- the gas-phase reaction PH2(NH2) → PH + NH3: ωB97M-V//PBE0-D3(BJ) (remark: not checked against measurements; the products need a change of spin) enthalpy of activation at 298 K (one step) 241.8 kJ mol⁻¹, Gibbs free energy of activation at 298 K and 1 bar (one step) 241 kJ mol⁻¹, Gibbs free energy of activation at 500 K and 1 bar (one step) 241 kJ mol⁻¹, Gibbs free energy of activation at 700 K and 1 bar (one step) 241 kJ mol⁻¹
- the gas-phase reaction SiH3(OH) → SiH2 + H2O: CCSD(T)//PBE0-D3(BJ) (remark: not checked against measurements) enthalpy of activation at 298 K (one step) 334.5 kJ mol⁻¹
- Zn(C₂H₅)₂ + SiH₂Cl₂ → Zn(SiHCl₂)(C₂H₅) + C₂H₆ (silylation, gas phase): PW6B95-D3(BJ)//ωB97X-D3(BJ) (remark: not checked against measurements) ΔH‡(298 K) relative to separated reactants on the singlet surface 140.3 kJ mol⁻¹
- gas-phase reaction Zn(NiPr2)2 → Zn(NHiPr)(NiPr2) + propene: CCSD(T)//PBE0-D3(BJ) (remark: not checked against measurements) enthalpy of activation at 298 K (one step) 255.3 kJ mol⁻¹
- gas-phase reaction SnCl3(NHiPr) → SnHCl3 + HN=CMe2: CCSD(T)//PBE0-D3(BJ) (remark: not checked against measurements) enthalpy of activation at 298 K (one step) 216.8 kJ mol⁻¹
- gas-phase reaction BiH2(OtBu) → BiH2(OH) + Me2C=CH2: ωB97M-V//PBE0-D3(BJ) (remark: not checked against measurements) enthalpy of activation at 298 K (one step) 237.4 kJ mol⁻¹, Gibbs free energy of activation at 298 K and 1 bar (one step) 235 kJ mol⁻¹, Gibbs free energy of activation at 500 K and 1 bar (one step) 234 kJ mol⁻¹, Gibbs free energy of activation at 700 K and 1 bar (one step) 234 kJ mol⁻¹
- the gas-phase protolysis Mo(CH2CHCH2)Cp(CO)2 + N2H4 → Mo(NH2NH)Cp(CO)2 + CH3CHCH2: PBE0-D3(BJ)//ωB97X-D3(BJ) (remark: the same calculation in ωB97M-V missed its lab check on activation energies) ΔH‡(298 K) relative to separated reactants on the singlet surface 99.6 kJ mol⁻¹
- gas-phase formation of Nb(NH₂NH)F₄ and HF from NbF₅ and N₂H₄ by protonolysis: PBE0-D3(BJ)//ωB97X-D3(BJ) (remark: the same calculation in ωB97M-V missed its lab check on activation energies; the saddle lies below the separated products) ΔH‡(298 K) relative to separated reactants on the singlet surface 5.6 kJ mol⁻¹
- the gas-phase reaction Zr(NMe2)3(OMe) → ZrH(NMe2)3 + HCHO: ωB97M(2)//PBE0-D3(BJ) (remark: not checked against measurements; the saddle lies below the separated products) enthalpy of activation at 298 K (one step) 237.5 kJ mol⁻¹
- gas-phase reaction W(NEtMe)6 → W(NHMe)(NEtMe)5 + C2H4: ωB97M(2)//PBE0-D3(BJ) (remark: not checked against measurements) enthalpy of activation at 298 K (one step) 277.5 kJ mol⁻¹
- gas-phase reaction AlH2(vinyl) → AlH + C2H4: PBE0-D3(BJ)//ωB97M-V (remark: not checked against measurements) enthalpy of activation at 298 K (one step) 259.2 kJ mol⁻¹
- the gas-phase ligand exchange Ni(CH2CHCH2)Cp + SiH2Cl2 → NiCpCl + SiH2ClCH2CHCH2: PBE0-D3(BJ)//ωB97X-D3(BJ) (remark: not checked against measurements) transition-state enthalpy relative to the separated reactants at 298 K for the triplet pathway 67.1 kJ mol⁻¹
- gas-phase protolysis Pt(CH3)2(cod) + HCl → Pt(CH3)(cod)Cl + CH4, cod: 1,5-cyclooctadiene: r²SCAN-D4//ωB97X-D3(BJ) (remark: the same calculation in ωB97M-V missed its lab check on activation energies) ΔH‡(298 K) relative to separated reactants on the singlet surface 29.7 kJ mol⁻¹
- GaF₃ + Si₂H₆ → Ga(SiH₃)F₂ + SiH₃F (silylation, gas phase): r²SCAN-D4//ωB97X-D3(BJ) (remark: not checked against measurements) ΔH‡(298 K) relative to separated reactants on the singlet surface 18.3 kJ mol⁻¹
- gas-phase reaction Sb(OEt)3 → SbH(OEt)2 + MeCHO: r²SCAN-D4//PBE0-D3(BJ) (remark: not checked against measurements) enthalpy of activation at 298 K (one step) 157.8 kJ mol⁻¹
- gas-phase reaction PH2(iPr) → PH3 + propene: r²SCAN-D4//PBE0-D3(BJ) (remark: not checked against measurements) enthalpy of activation at 298 K (one step) 254.1 kJ mol⁻¹